Calculated properties

formula & symmetry & case & theory & remark & d_NN(O–B) [Å] & d_NN(O–As) [Å] & 2nd shortest O-As interatomic distance around O [Å] & oxygen–boron separation for the 2nd to 3rd closest neighbouring boron atoms [Å] \\
\hline
cubic BAs & F-43m & oxygen interstitial, uncharged & HSE06 & from a small supercell, whose images affect the defect strongly & 1.38 & 1.71 & 2.36 & 2.65 \\